{"formula": "Pt1 S1 Se1", "case": "2D sheet, keeping the SnSSe lattice", "xc": "DFT (r2SCAN)", "mean distance to the nearest neighbour [Å]": 2.473, "height between the outermost atoms [Å]": 2.420, "mean distance from the Pt site to its 6 nearest neighbours [Å]": 2.483}